Calculations on calcite-type CrBO₃ with r2SCAN yield a bulk modulus B_0 of 213 GPa.
Calculations on zinc-blende ZnS with G₀W₀@r²SCAN (with r²SCAN's spin-orbit coupling added) yield a calculated minimum direct band gap (G0W0+SOC) of 3.72 eV and a calculated energy of the minimum direct gap above E_g in G₀W₀ with SO coupling of 0.00 eV.
Calculations on Nb₃MoBe₂B₂ in Pmm2, orthorhombic with r2SCAN yield a ΔH_f of -0.52 eV/atom.
Calculations on MnMoN₂ in P6₃/mmc, hexagonal with r2SCAN yield a magnetization M of 0.00 μB/atom.
With r²SCAN+U, we obtain for Li₂FeO₃ in C2/m, monoclinic a calculated smallest valence-to-conduction band separation at the same k-point of 1.15 eV.
Calculations on Sc2TiSi in I-4 with r2SCAN yield a D_calc of 3.48 g cm⁻³, a decomposition energy ΔE_d (compound minus competing phases) of 99 meV/atom, a cohesive energy per atom of 4.81 eV/atom and a density of states at the Fermi energy of 0.37 per eV per atom.
Calculations on PCl₄ in P1, triclinic with r²SCAN+D4 yield a D_calc of 1.95 g cm⁻³.
Calculations on BiAlBr₆ in P-1, triclinic with r²SCAN+rVV10 yield a magnetization M of 0.00 μB/atom.